chalcopyrite magnesium silicon nitride, (110) surface plane, d_slab = 6.5 Å; LDA; ionization energy 5.37 eV
SiCO4 (P21), Al substituting for C, 1 in 4; PBEsol+D3; theoretical widest gap near the Fermi level 5.892 eV; theoretical gap between filled and empty levels 0.000 eV